Relaxed structures from a DFT study of Y on Ta's site in Ta2O5 (C2/c)

They can include metastable forms and reference structures, such as a clean host or a free molecule. Learned potentials proposed many of the starting structures, and made any amorphous part.

A periodic cell (O50Ta19Y, net moment 2 μB), relaxed in DD-RSH-CAM with forces of up to 0.13 eV/Å left:
70
Lattice="6.4114 -7.3006 0.0282 -7.7548 -2.4335 5.341 -5.068 -7.3006 -5.3974" pbc="T T T"
Ta -0.994 -13.306 -4.132
O -5.664 -7.036 -4.117
Ta -3.655 -10.848 -3.951
Y -3.605 -6.157 -3.866
O -1.759 -10.065 -3.38
O -1.822 -14.908 -3.343
O 2.01 -11.776 -2.774
O -4.24 -9.378 -2.838
O -0.796 -12.416 -2.568
O -7.208 -9.967 -2.604
O -0.833 -7.537 -2.608
O -3.268 -11.755 -2.066
O 3.15 -9.38 -2.003
O -3.268 -6.977 -1.831
Ta -7.847 -8.514 -1.482
Ta -4.229 -13.287 -1.367
Ta -1.41 -10.89 -1.432
O -6.068 -7.819 -1.4
Ta -1.441 -6.076 -1.398
O -6.047 -12.753 -1.342
O 0.336 -10.225 -1.275
Ta 2.108 -6.097 -1.297
O 0.346 -5.424 -1.315
Ta 2.125 -10.924 -1.233
Ta -4.295 -8.499 -1.202
O -2.555 -14.303 -0.677
O -8.815 -11.894 -0.743
O -2.441 -9.393 -0.671
O 3.928 -6.956 -0.672
O -2.455 -4.528 -0.66
O -5.013 -14.92 -0.465
O 1.458 -2.708 -0.154
O -4.921 -10.012 -0.133
O 1.49 -7.568 -0.128
O -4.922 -5.114 -0.114
O -7.793 -14.422 0.094
O -1.486 -11.923 0.058
O -7.827 -9.465 0.061
O -1.48 -2.201 0.079
O -1.426 -7.041 0.154
O -10.234 -10.206 0.505
O -3.967 -12.534 0.642
O -3.955 -7.652 0.697
O 2.413 -5.164 0.678
O -3.941 -2.742 0.714
Ta -8.524 -10.956 1.194
Ta -8.537 -6.085 1.241
Ta -2.14 -3.661 1.249
O -6.723 -11.628 1.287
Ta -2.114 -8.53 1.255
O -6.741 -6.734 1.294
Ta -4.958 -11 1.419
O -0.333 -9.194 1.372
Ta 1.433 -8.515 1.437
Ta -4.967 -6.079 1.427
O -0.337 -4.267 1.383
O -3.129 -10.057 2.005
O -3.087 -5.215 2.016
O -9.446 -7.559 2.071
O -5.645 -9.486 2.51
O 0.833 -6.945 2.481
O -5.576 -4.623 2.55
O -8.513 -5.05 2.738
O -2.121 -7.578 2.803
O -4.636 -2.074 3.33
O -4.608 -6.989 3.355
Ta -2.788 -10.923 3.939
Ta -2.768 -6.111 3.94
O -0.993 -10.27 4.082
Ta -5.62 -3.622 4.098
